At the r2SCAN meta-GGA level, 4H-SiC (P63mc) with Ti on 1.56% of the C sites (7.6×10²⁰ cm⁻³) (periodic array of neutral dopants, site beside 4 Si (quasi-cubic), at the undoped r2SCAN lattice, site symmetry m) (remark: not checked against measurements) shows an average Ti nearest-neighbor distance of 2.335 Å, a smallest first-neighbour distance around titanium of 2.235 Å, a longest Ti nearest-neighbor bond length of 2.663 Å, a shift of Ti away from its nominal lattice site of 1.05 Å, an average bond length of the replaced host atom before doping of 1.887 Å and a mean lattice strain Δa/a on cell relaxation of 0.348 %.